Formula, Space group, Functional, Remark, Result
Pt2IrTi, P4/mmm, r2SCAN, -, states at the Fermi level per eV per atom of its element (Ti 3d) 0.22; states at the Fermi level per eV per atom of its element (Ir 5d) 0.78; states at the Fermi level per eV per atom of its element (Pt 5d) 0.61
Bi2Sr6SbP, P2_1/c, r2SCAN+rVV10, -, energy above hull 45 meV/atom; cohesive energy 3.47 eV/atom; density 4.62 g/cm³; formation energy with spin-orbit coupling -1.149 eV/atom
AmB4O8, C2/c, r2SCAN, -, formation energy -2.65 eV per atom
AlSr3, P4/mmm, r2SCAN, -, theoretical band gap 0.00 eV
PdSc3, Pnma, r2SCAN, -, volume 21.8 Å³ per atom
Co2K2F7, Ama2, HSE06, -, sizes of the largest moments within atomic spheres (Co) 3.15 μB; sizes of the largest moments within atomic spheres (F) 0.14 μB
Bi2Rh2Y, Pmmn, r2SCAN, -, states at the Fermi level per eV per atom of its element (Y 4d) 0.29; states at the Fermi level per eV per atom of its element (Rh 4d) 0.66; states at the Fermi level per eV per atom of its element (Bi 6s) 0.048; states at the Fermi level per eV per atom of its element (Bi 6p) 0.38
MoB3, R-3m, r2SCAN, -, nearest neighbours (B–B) 1.72 Å; nearest neighbours (Mo–B) 2.33 Å
In3Cu8Hf, R3m, r2SCAN, -, mean Bader basin volume (Hf) 14.4 Å³; mean Bader basin volume (Cu) 13.2 Å³; mean Bader basin volume (In) 18.0 Å³
BeRbCl3, Cmc2_1, r2SCAN+rVV10, -, formation energy -2.00 eV per atom
CuAuI2, Pm, r2SCAN+rVV10, -, electron mass within layers 0.24 m_e; electron density of states mass 0.27 m_e; effective density of conduction states at 300 K 3.6e+18 per cm³; distance to the next conduction band 2.44 eV; hole mass 0.50 m_e; hole mass within layers 0.40 m_e
CaMgCdF6, P42nm, r2SCAN, -, mean Bader basin volume (Ca) 11.8 Å³; mean Bader basin volume (Mg) 4.6 Å³; mean Bader basin volume (Cd) 14.6 Å³; mean Bader basin volume (F) 15.6 Å³
In3Ir2Sr2, C2/m, r2SCAN, -, plasma frequency 3.02 eV; rms Fermi velocity 4.83 ×10⁵ m/s; resistivity times mean free path 27.7 ×10⁻¹⁶ Ω m²; lowest plasma frequency 2.24 eV; highest plasma frequency 3.61 eV; resistivity times mean free path along best axis 20.2 ×10⁻¹⁶ Ω m²
Bi2PtSrBa3, Immm, r2SCAN+rVV10, -, hole mass (along a) 0.64 m_e; hole mass (along c) 0.95 m_e; hole mass (along b) 3.0 m_e
NiRuTeO6, P-31c, r2SCAN+U, -, log moment slope with log volume 0.28; hydrostatic bulk modulus 142 GPa
MgHfPd6, P4/mmm, r2SCAN, -, shear modulus 59.8 GPa; Young's modulus 160 GPa; Poisson ratio 0.34; density 11.2 g/cm³; hydrostatic bulk modulus 162 GPa; universal anisotropy index 1.5
UKCs2S4, P2/m, r2SCAN+rVV10, -, nearest neighbours (U–S) 2.53 Å; nearest neighbours (K–S) 3.10 Å; nearest neighbours (Cs–S) 3.36 Å
AlPdGd, Pnma, r2SCAN, "metallic, and in good metals electrons carry most of the heat", bulk over shear modulus 3.01; longitudinal sound speed 4.24 km/s; transverse sound speed 2.03 km/s; mean sound speed 2.29 km/s; Debye temperature 250 K; minimum lattice thermal conductivity 0.62 W/(m K)
CuCoZr2, Amm2, r2SCAN, -, mean Bader basin volume (Zr) 15.2 Å³; mean Bader basin volume (Co) 19.2 Å³; mean Bader basin volume (Cu) 18.5 Å³
C15H15F3N2O2S, P-1, r2SCAN+rVV10, -, nearest neighbours (C–S) 1.69 Å
HgTlRb2Cl5, Cmcm, r2SCAN+rVV10, -, formation energy -1.56 eV per atom
InGa12Al6, R-3m, r2SCAN, -, nearest neighbours (Ga–Al) 2.69 Å; nearest neighbours (Ga–Ga) 2.71 Å; nearest neighbours (In–Ga) 2.84 Å
AlZnCuCa, R3m, r2SCAN, -, resistivity times mean free path along worst axis 25.3 ×10⁻¹⁶ Ω m²
ZnAuPdLa, R3m, r2SCAN, -, interband ε2 (3 eV) 9.8; interband ε2 (5 eV) 5.7